Simulation summary

## FeCo₂Al₄ [I4/mmm]
DFT-r2SCAN results
Re(ε) at 633 nm: -5.4
imaginary part of the dielectric function at 633 nm: 16

## LaIr₂SnGe [P4/nmm]
DFT-r2SCAN results
Im ε_inter at ħω = 0.5 eV: 46
Im ε_inter at ħω = 0.75 eV: 46
Im ε_inter at ħω = 1 eV: 36
Im ε_inter at ħω = 1.25 eV: 24
Im ε_inter at ħω = 1.5 eV: 21
Im ε_inter at ħω = 2 eV: 16